Computed values

1. GaHg2AgSe4 (I-42m): r²SCAN+rVV10 mean Ag Bader volume 23.8 Å³, mean Hg Bader volume 26.7 Å³, mean Ga Bader volume 14.8 Å³, mean Se Bader volume 30.4 Å³
2. ZrAmO3 (Pnma): r2SCAN mean Am Bader volume 19.5 Å³, mean Zr Bader volume 10.1 Å³, mean O Bader volume 13.1 Å³
3. K3BiS3 (P213): r²SCAN+rVV10 mean K Bader volume 21.2 Å³, mean Bi Bader volume 30.6 Å³, mean S Bader volume 37.1 Å³
4. ZnCs2PH (P21/m): r²SCAN+rVV10 mean Cs Bader volume 38.9 Å³, mean Zn Bader volume 18.4 Å³, mean P Bader volume 37.5 Å³, mean H Bader volume 12.6 Å³
5. UY3Na3S8 (R-3m): r2SCAN mean Na Bader volume 9.6 Å³, mean Y Bader volume 14.5 Å³, mean U Bader volume 19.3 Å³, mean S Bader volume 34.1 Å³
6. Hf2TiPd4Sb4 (I-42m): r2SCAN mean Hf Bader volume 14.8 Å³, mean Ti Bader volume 11.5 Å³, mean Pd Bader volume 22.4 Å³, mean Sb Bader volume 28.1 Å³
7. PuTl2SbSe4 (P2/m): r²SCAN+rVV10 mean Tl Bader volume 30.8 Å³, mean Pu Bader volume 21.7 Å³, mean Sb Bader volume 22.7 Å³, mean Se Bader volume 31.8 Å³
8. In3ZnNb12 (Pmmm): r2SCAN mean Nb Bader volume 17.9 Å³, mean Zn Bader volume 16.3 Å³, mean In Bader volume 20.6 Å³
9. Ca2C2At (C2/c): r2SCAN mean Ca Bader volume 14.5 Å³, mean C Bader volume 18.8 Å³, mean At Bader volume 50.5 Å³
10. InNbTa2 (P4/mmm): r2SCAN mean Ta Bader volume 18.5 Å³, mean Nb Bader volume 17.2 Å³, mean In Bader volume 19.9 Å³
11. KBa4Ti5O14F (P4/mmm): r2SCAN mean K Bader volume 16.2 Å³, mean Ba Bader volume 20.0 Å³, mean Ti Bader volume 7.0 Å³, mean O Bader volume 12.3 Å³, mean F Bader volume 12.6 Å³
12. C16H14O5 (P-1): r²SCAN+rVV10 mean C Bader volume 9.6 Å³, mean H Bader volume 5.9 Å³, mean O Bader volume 15.3 Å³
13. BiGe2Te4 (Cmcm): r²SCAN+rVV10 mean Bi Bader volume 27.8 Å³, mean Ge Bader volume 19.0 Å³, mean Te Bader volume 34.2 Å³
14. IrIn6Se2S (P1): r²SCAN+rVV10 mean In Bader volume 24.6 Å³, mean Ir Bader volume 27.3 Å³, mean Se Bader volume 33.0 Å³, mean S Bader volume 28.2 Å³
15. Ti2FeRh (P4/mmm): r2SCAN mean Ti Bader volume 9.8 Å³, mean Fe Bader volume 16.4 Å³, mean Rh Bader volume 20.0 Å³
16. Ca3SF3 (R-3): r2SCAN mean Ca Bader volume 13.7 Å³, mean S Bader volume 31.6 Å³, mean F Bader volume 15.4 Å³
17. Ag3Dy2RbTe5 (Cmcm): r²SCAN+rVV10 mean Rb Bader volume 28.4 Å³, mean Ag Bader volume 22.6 Å³, mean Dy Bader volume 17.8 Å³, mean Te Bader volume 39.8 Å³
18. Ag3ScLa4 (Pmmm): r2SCAN mean La Bader volume 27.1 Å³, mean Sc Bader volume 24.7 Å³, mean Ag Bader volume 31.5 Å³
19. In2ZnPt2RhZr3 (Amm2): r2SCAN mean Zr Bader volume 14.2 Å³, mean Rh Bader volume 20.5 Å³, mean Pt Bader volume 25.3 Å³, mean Zn Bader volume 14.5 Å³, mean In Bader volume 19.5 Å³
20. In2Ti5C3 (R-3m): r2SCAN mean Ti Bader volume 9.7 Å³, mean In Bader volume 25.8 Å³, mean C Bader volume 13.4 Å³
21. Sr2AgZn5 (Cmcm): r2SCAN mean Sr Bader volume 19.7 Å³, mean Ag Bader volume 31.5 Å³, mean Zn Bader volume 20.8 Å³
22. MnTbSi (P4/nmm): r2SCAN mean Tb Bader volume 19.1 Å³, mean Mn Bader volume 13.9 Å³, mean Si Bader volume 25.2 Å³
23. Heusler SnMnNi2 (Fm-3m): r2SCAN mean Ni Bader volume 13.2 Å³, mean Mn Bader volume 11.3 Å³, mean Sn Bader volume 16.9 Å³
24. AuTlCl2F2 (C2/c): r²SCAN+rVV10 mean Tl Bader volume 30.1 Å³, mean Au Bader volume 19.3 Å³, mean Cl Bader volume 27.7 Å³, mean F Bader volume 14.8 Å³
25. ZrGeTe4 (Cmc21): r²SCAN+rVV10 mean Zr Bader volume 14.8 Å³, mean Ge Bader volume 19.9 Å³, mean Te Bader volume 36.2 Å³
26. Co2CuCsCl8 (R-3): r²SCAN+U+rVV10 mean Cs Bader volume 36.1 Å³, mean Cu Bader volume 9.5 Å³, mean Co Bader volume 12.5 Å³, mean Cl Bader volume 28.0 Å³
27. Rb2FrH3 (P-3m1): r²SCAN+rVV10 mean Fr Bader volume 45.1 Å³, mean Rb Bader volume 32.1 Å³, mean H Bader volume 20.4 Å³
28. SnRh3Mg3 (R-3m): r2SCAN mean Mg Bader volume 5.9 Å³, mean Rh Bader volume 26.6 Å³, mean Sn Bader volume 21.5 Å³
29. PbCs2Se2S (C2/m): r²SCAN+rVV10 mean Cs Bader volume 40.5 Å³, mean Pb Bader volume 25.1 Å³, mean Se Bader volume 45.5 Å³, mean S Bader volume 36.7 Å³
30. Ge2Br3F (C2/m): r²SCAN+rVV10 mean Ge Bader volume 19.8 Å³, mean Br Bader volume 36.3 Å³, mean F Bader volume 14.9 Å³
31. CdPbCsCl5 (C2/c): r²SCAN+rVV10 mean Cs Bader volume 38.9 Å³, mean Pb Bader volume 24.5 Å³, mean Cd Bader volume 20.4 Å³, mean Cl Bader volume 36.2 Å³
32. MgPt5Ag2 (I4/mmm): r2SCAN mean Mg Bader volume 4.8 Å³, mean Pt Bader volume 18.2 Å³, mean Ag Bader volume 14.8 Å³